Calculated properties

## amorphous InGaZnO_x (In/Ga/Zn molar ratio 4/2/3), O vacancy holding one H (charge 0; as H on metal; the missing O was bonded to 3 In and 1 Zn; nearest metals In at 1.9 Å, In at 2.4 Å, Zn at 2.5 Å, In at 2.6 Å and Zn at 3.6 Å)
LAK on r2SCAN geometries results
remark: not checked against measurements; a learned potential made the glass; it may ionize in a larger cell; this form is never the stable one in HSE06
standard deviation of the full EPR spectrum due to In, Ga and H hyperfine splittings: 722.1 mT
second-moment width √M2 of the full In, Ga and H ESR hyperfine envelope omitting the nucleus with the largest share of M2: 20.7 mT
PR_spin (fraction of cell, ≈170 atoms): 0.026

## the reaction MoH2(cyclo[CCHCHCHCH])(Cp)* → MoH2(Cp)* + cyclo[CCHCHCHCH]* on Si-terminated hexagonal MoSi2(10-11)
harmonic transition-state theory on optB88-vdW//rev-vdW-DF2 results
remark: the same calculation in rev-vdW-DF2 missed its lab check on barriers
log10 of the rate constant of the forward reaction in s⁻¹ at 200 °C: 10.2
log10 of the rate constant of the forward reaction in s⁻¹ at 300 °C: 10.7
log10 of the rate constant of the forward reaction in s⁻¹ at 400 °C: 11.0
log10 of the reverse reaction rate per site in s⁻¹ at unit coverages and 300 °C: 4.3

## Si(111) with each top Si singly capped by OH, 0.9 OH per nm² of which are replaced by F, A = 1.15 nm² per surface cell
r2SCAN+rVV10 results
remark: from a provisional projection
baseline mean ICOHP per surviving Si–Si back bond, prior to modification, surface Si that goes on to bond 1 added F: -5.62 eV
final-state average ICOHP of the unbroken back bonds to Si of surface Si atoms having 1 added F neighbors: -5.70 eV

## RuCl2(CO)3* on CsCl-structured RuSi(110), Ru/Si-terminated, precovered with 4.1 I nm⁻², lateral cell area: 0.97 nm²
rev-vdW-DF2 results
minimum bond length from adsorbed-species chlorine to surface ruthenium: 2.51 angstrom
longest Ru–C bond in the adsorbed species: 1.91 angstrom
adsorbate C–O bond length: 1.15 angstrom
longest Ru–Cl bond in the adsorbed species: 2.46 angstrom

## hexagonal Re in P63/mmc, vacancy-mediated Ga diffusion, substitutional on the Re site, paired with V_Re
PBEsol on r2SCAN geometries results
remark: not checked against measurements
3D migration barrier: 1.84 eV
maximum saddle-point energy of the dopant-moving jumps, with the lowest dopant–vacancy pair as zero: 1.05 eV
impurity–vacancy binding energy (positive if attractive): 0.31 eV

## strained Si(001)-2x1:H (+3.0% in-plane, negative for compression), neutral Te atom on Si's site, lateral cell area of 2.51 nm²
RPBE//r2SCAN+rVV10 results
remark: r2SCAN+rVV10 missed its lab check
E_seg, 9th → 6th layer (negative if favorable): 0.01 eV
9th-layer-to-top-layer segregation energy with that site's H lost as gas-phase ½ H2, negative meaning favourable: -1.54 eV

## elementary step SiH2Cl2* → SiHCl2* + H* on NbSi2(10-12) (Si termination) with CH3O pre-adsorbed at 7.8 per nm², lateral cell area: 1.53 nm²
harmonic transition-state theory on rev-vdW-DF2 results
remark: this method missed its lab check on clean surfaces' barriers; the surface itself rearranges; an adsorbed state may be short-lived; it may split as it lands; the saddle has no imaginary mode on a rigid slab; the layer rearranges into a higher form than its reference, and a lower one may exist
log10 of the rate constant of the forward reaction in s⁻¹ at 200 °C: -3.7
log10 of the rate constant of the forward reaction in s⁻¹ at 300 °C: -1.3
log10 of the rate constant of the forward reaction in s⁻¹ at 400 °C: 0.4

## zero-bias junction of FE ZrO2(001) (Pca2_1) with N-terminated WN(0001) on both sides, tFE = 8 cation layers, WN (NiAs type) strained to the FE, abrupt interfaces, single domain, P referenced to Fm-3m fluorite
RPBE on r2SCAN+rVV10 geometries results
remark: not checked against measurements; the electrode is strained by up to 6.8%; an electrode reconstructed
E⊥ in the film (normal to the film plane, negative if opposing P): 11.5 MV/cm

## hexagonal Os in P63/mmc, cleavage fracture on (10-10) planes
r2SCAN results
remark: this method missed its lab check; r2SCAN probably overstates the clean faces' magnetism; leaves out plastic flow and lattice trapping
mode I critical stress intensity factor from the Griffith criterion, minimized over crack-front directions: 2.30 MPa m^0.5
Griffith fracture toughness K_Ic (max. over crack front orientations): 2.31 MPa m^0.5

## GaEt3 adsorbed on hydroxylated monoclinic HfO2(001), with 7.6 bridging OH per nm², undissociated, 0.95 molecules/nm²
rev-vdW-DF2//r2SCAN+rVV10 results
remark: not checked against measurements
binding energy to the surface (negative if bound): -1.06 eV

## cubic AlCo in Pm-3m, random vacancies on the Al sublattice, 6.1 per 100 lattice sites, i.e. 12% of the Al sublattice, ferromagnetic initialization, static lattice, directionally averaged
r2SCAN + Kubo-Greenwood on PBEsol geometries results
remark: some moments ended antiparallel, which may not be the lowest order; not fully relaxed; this functional tends to overestimate metals' moments
residual resistivity ρ_↑ of the spin channel parallel to the initial magnetic moments: 96 μΩ-cm
spin-resolved residual resistivity for spin opposite to the starting magnetization: 140 μΩ-cm

## Ge, substitutional W (WGe), at the measured lattice, charge -1, spin 1/2, about D2d symmetry, nucleus: Ge with 4 Ge at 2.45 Å, 4.01 Å from the atom with the most spin, mean of 4 alike
HSE06 results
remark: the isotropic part lacks core polarization
principal HFCC A(⁷³Ge), smallest in magnitude: -16.9 MHz
germanium-73 hyperfine tensor eigenvalue with the middle absolute value: -17.0 MHz
principal ⁷³Ge HFCC of greatest magnitude: -19.6 MHz

## amorphous InGaZnO_x (In/Ga/Zn molar ratio 1/4/1), O atom (bonded to 2 Ga and 1 Zn; 3.44 Å from the defect) at interstitial H (charge -1; as a hydroxyl; nearest metals Ga at 2.4 Å, Zn at 2.4 Å, Ga at 2.5 Å, Ga at 2.5 Å and In at 2.8 Å)
LAK on r2SCAN geometries results
remark: such values missed their lab check; a learned potential made the glass; metals trap two of the electrons, and in HSE06 such forms are almost never as stable as charge +1
oxygen-17 quadrupolar coupling C_Q: 4.95 MHz

## amorphous phase of Zr2Al2O7, reaction Zr-O + HCl → Zr-Cl + H-O of one molecule with one Zr-O bond, site: one bond selected for low TS energy, length: 2.06 Å, attacked Zr neighbours: 7 O, leaving O neighbours: 1 Al + 2 Zr, angles to the bond at O: 101°, 137°
r2SCAN+rVV10 results
remark: a learned potential made the glass; other bonds change too; the molecule falls apart with no barrier; the attacked bond doesn't fully break
ΔE_ZPE for the reaction (starting from the free gas and the empty glass): 0.17 eV

## β-phase Si3N4(0001) at coverages of 6.0 NH2 nm⁻² and 6.0 NH nm⁻², reaction N-InMe(NH2)* + NH3 → N-In(NH2)2* + CH4 (co-reactant's ligand exchange; following N-H* + InMe3 → N-InMe2* + CH4 and then N-InMe2* + NH3 → N-InMe(NH2)* + CH4; the grafted In is bonded to one N and two NH2 of the surface), lateral cell size 1.50 nm²
HSE06-D3(BJ)//r2SCAN+rVV10 results
remark: r2SCAN+rVV10 missed its lab check on barriers
E(TS) − E(adsorbed reactants): 1.63 eV
transition-state energy relative to the separated reactants: 1.22 eV
reverse barrier height measured from the adsorbed product state: 1.81 eV

## a C vacancy near the interface of SiO2 on 4H-SiC(11-20), 5.3 Å into the 4H-SiC from interface 1, at a site bonded to 4 Si
HSE06 results
remark: one site in one model
net spin moment, q = 0: 0.00 Bohr magnetons
R_min(Si-Si) across the vacancy (charge 0): 2.71 angstrom

## gas-phase oxidative addition Cu(acac) + N2H4 → Cu(acac)(NH2)2, acac: acetylacetonate
PBE0-D3(BJ)//ωB97X-D3(BJ) results
remark: the same calculation in ωB97M-V missed its lab check on transition metals' reaction enthalpies
enthalpy change of the reaction at 298 K: -45.0 kJ/mol

## oxygen vacancy near the interface of silicon (001) with Si4O5N2, 0.8 Å into the amorphous Si4O5N2 from interface 1, total charge 0, reaction: among the atoms of Si-Si + HF, a step that breaks F-H and forms Si-F and Si-H
r2SCAN+rVV10 results
remark: one path at one site in one model; an end point may not be fully relaxed; may include a change elsewhere in the stack; the path dips below its end; the products have a lower arrangement; not checked against measurements
energy difference between final and initial states, E_f − Ei: -2.89 eV

## (0001) face of ruthenium with 25% of its hcp hollows filled by oxygen in a 2×2 superstructure, surface Ru atom (bonded to H and 9 Ru, and to Si of the adsorbate; 1.2 Å below the adsorbate-free surface's top heavy atom) beside intact adsorbed SiH2(NEt2)2, at a coverage of 0.57/nm²
r2SCAN ΔSCF on r2SCAN+rVV10 geometries results
remark: its lab check passed, but had no case like this; partly dissociated, with a bond stretched by over 18%; at best metastable, as a reacted form is lower; a bond of the surface opens
Ru 3d5/2 core-level binding energy (CLBE, Fermi-level reference, aligned to one measured peak): 279.80 eV
XPS chemical shift of Ru 3d5/2 from the substrate component: -0.20 eV
initial-state term of ΔEB(Ru 3d5/2) relative to the substrate line: -0.34 eV
ΔBE_final(Ru 3d5/2) vs. substrate peak: 0.14 eV

## atomic I adsorbed on Si-terminated MnP-type RhSi(011) (axes b < a < c) precovered with 4.4 PF3 per nm², 1.58 nm² cell
rev-vdW-DF2 results
minimum bond length from adsorbed-species iodine to surface silicon: 2.58 angstrom
minimum bond length from adsorbed-species iodine to surface rhodium: 3.07 angstrom

## the gas-phase ligand exchange Cu(P(CH3)3)(acac) + BH3 → CuH(P(CH3)3) + BH2OC(CH3)(CHC(CH3)(O)), acac: acetylacetonate
transition-state theory with Eckart tunneling on PW6B95-D3(BJ)//ωB97X-D3(BJ) results
remark: not checked against measurements
base-10 logarithm of the limiting high-pressure rate constant k∞ in cm³ molecule⁻¹ s⁻¹ at 100 °C: -15.9
base-10 logarithm of the limiting high-pressure rate constant k∞ in cm³ molecule⁻¹ s⁻¹ at 200 °C: -15.5
base-10 logarithm of the limiting high-pressure rate constant k∞ in cm³ molecule⁻¹ s⁻¹ at 300 °C: -15.2
base-10 logarithm of the limiting high-pressure rate constant k∞ in cm³ molecule⁻¹ s⁻¹ at 400 °C: -15.0

## one neon atom on suspended graphene containing a single carbon vacancy, physisorbed configuration
HSE06-D3(BJ) on r2SCAN+rVV10 geometries results
total magnetic moment μ_tot (spin contribution): 2 Bohr magnetons

## 4H-CSi, substitutional S impurity at the C site neighboring the N interstitial (S_C–N_i), 4H polytype, charge 0, spin 1/2, on the hexagonal site of C, about C1 symmetry, nucleus: Si with 4 C at 1.88 to 1.89 Å and 1 Si at 2.63 Å, 2.63 Å from the atom with the most spin
DD-PBE0 on HSE06 geometries results
remark: this charge is never the stable one; the isotropic part lacks core polarization
Si-29 contact hyperfine constant: 4.62 MHz
silicon-29 dipolar hyperfine coupling constant (A∥ − A_iso)/2: -2.38 MHz

## Ni interstitial in a-Y2O3, lowest-energy site per supercell, averaged over supercells
PBEsol on r2SCAN geometries results
remark: not checked against measurements; a learned potential made the glass; an electronic state is unsure
triple donor level (+3/+2) above Ev: 0.24 eV
double donor level (+2/+1) above Ev: 1.40 eV